rVV10 run on Mo3 Ti1 (R-3m), under biaxial strain of +3% in the (11-20) plane finished: electronic density of states near the Fermi level (within about 0.2 eV) = 0.828 states/eV per atom, mean Fermi velocity ⟨v_F⟩ = 5.130 10⁵ m/s
HSE06 run on SrAuAl2Ge (I4mm), at 1.5 GPa finished: electronic density of states near the Fermi level (within about 0.2 eV) = 0.199 states/eV per atom
HSE06 run on titanium monosilicide (Cmmm) finished: electronic density of states near the Fermi level (within about 0.2 eV) = 0.404 states/eV per atom, mean Fermi velocity ⟨v_F⟩ = 5.382 10⁵ m/s
rVV10 run on Rh1 Ti8 (I4/mmm) finished: electronic density of states near the Fermi level (within about 0.2 eV) = 1.830 states/eV per atom
PBEsol run on Ni1 V1 (P4/mmm), -1% strain applied along the [001] axis finished: electronic density of states near the Fermi level (within about 0.2 eV) = 0.952 states/eV per atom, mean Fermi velocity ⟨v_F⟩ = 3.661 10⁵ m/s, total energy per atom referenced to zero strain = 1.140 meV/atom, σ_uniaxial (tensile > 0) = -2.710 GPa
HSE06 run on Ca1 Ge1 La1 Sn1 (Amm2) finished: electronic density of states near the Fermi level (within about 0.2 eV) = 0.528 states/eV per atom, mean Fermi velocity ⟨v_F⟩ = 3.583 10⁵ m/s, isotropic shear modulus μ (Hill approximation) = 35.41 GPa, VRH Young's modulus = 87.48 GPa, VRH Poisson's ratio = 0.235, speed of sound (longitudinal, polycrystalline) = 4.361 km s⁻¹
LDA run on Zr3Se2Te4 (P-3m1) finished: electronic density of states near the Fermi level (within about 0.2 eV) = 0.327 states/eV per atom
r2SCAN-L run on RuCo2CuAl4 (R-3m) finished: electronic density of states near the Fermi level (within about 0.2 eV) = 0.714 states/eV per atom